Q: What does r2SCAN+rVV10 give for the HCl/α-MoO₃(010) adsorption system (3.1 molecules nm⁻², initially clean surface) (cell area 1.29 nm²) (remark: a rebuilt layer, which a real surface needn't reach; the slab may be too thin)?
A: The number of broken back bonds in the cell is 4.

Task: estimate the r2SCAN+rVV10 result for germanium (100)-(2×1) with a single hydrogen on each dimer atom, after adsorbing 2.3 HCl per square nanometre (cell area 1.28 nm²) (remark: a rebuilt layer, which a real surface needn't reach).
Answer: number of broken back bonds in the cell 5

Task: estimate the r2SCAN+rVV10 result for α-quartz SiO₂ (0001) carrying 9.7 F/nm² and an adsorbed HF coverage of 2.8 per nm² (cell area 1.44 nm²) (remark: a rebuilt layer, which a real surface needn't reach).
Answer: number of broken back bonds in the cell 3

Task: estimate the r2SCAN+rVV10 result for O-covered Nb(110) at a coverage of 9.8 O atoms/nm², starting from the clean surface (cell area 0.92 nm²).
Answer: number of broken back bonds in the cell 0

Task: estimate the r2SCAN+rVV10 result for initially bare GaAs(110), after adsorbing 5.9 Br per nm² (1.35 nm² cell) (remark: a rebuilt layer, which a real surface needn't reach).
Answer: number of broken back bonds in the cell 8

Task: estimate the r2SCAN+rVV10 result for I-covered Ru(10-10) at a coverage of 6.5 I atoms/nm², starting from the clean surface (cell area 0.92 nm²) (remark: its electronic state is in doubt; r2SCAN+rVV10's magnetism here may be an artefact).
Answer: number of broken back bonds in the cell 0

Task: estimate the r2SCAN+rVV10 result for GaN(0001) with every outermost Ga singly capped (NH₂:NH₃ = 3:1), after adsorptive uptake of 3.8 HCl nm⁻² (cell area 1.05 nm²) (remark: a rebuilt layer, which a real surface needn't reach; the polar slab has an unscreened field).
Answer: number of broken back bonds in the cell 3

Q: What does r2SCAN+rVV10 give for initially bare cubic TaN(100), after replacing 5.2 N per nm² by 2 O each (0.77 nm² cell) (remark: a rebuilt layer, which a real surface needn't reach; the slab may be too thin; the starting surface has a lower form)?
A: The number of broken back bonds in the cell is 12.

Task: estimate the r2SCAN+rVV10 result for S-covered Rh(100) at a coverage of 13.9 S atoms/nm², starting from the clean surface (cell area 1.15 nm²) (remark: a rebuilt layer, which a real surface needn't reach; its electronic state is in doubt; r2SCAN+rVV10's magnetism here may be an artefact).
Answer: number of broken back bonds in the cell 64